First-principles data

- Ca2W3O8 (space group Cm): r2SCAN+U lattice thermal conductivity along a at 300 K by the Boltzmann equation in r2SCAN+U 7.34 W/(m K), lattice thermal conductivity along b at 300 K by the Boltzmann equation in r2SCAN+U 11.14 W/(m K), lattice thermal conductivity along c at 300 K by the Boltzmann equation in r2SCAN+U 13.36 W/(m K), lattice thermal conductivity in its best direction at 300 K by the Boltzmann equation in r2SCAN+U 13.50 W/(m K), free path beyond which half of the heat is carried at 300 K by the Boltzmann equation in r2SCAN+U 70.2 nm, mean lattice thermal conductivity with one isotope of each element at 300 K by the Boltzmann equation in r2SCAN+U 10.69 W/(m K)
- NiSb2O4 (space group P42/mbc): r2SCAN+U (remark: without scattering by spins) lattice thermal conductivity along a at 300 K by the Boltzmann equation in r2SCAN+U 2.87 W/(m K), lattice thermal conductivity along b at 300 K by the Boltzmann equation in r2SCAN+U 2.87 W/(m K), lattice thermal conductivity along c at 300 K by the Boltzmann equation in r2SCAN+U 4.12 W/(m K), lattice thermal conductivity in its best direction at 300 K by the Boltzmann equation in r2SCAN+U 4.12 W/(m K), mean lattice thermal conductivity with one isotope of each element at 300 K by the Boltzmann equation in r2SCAN+U 3.32 W/(m K)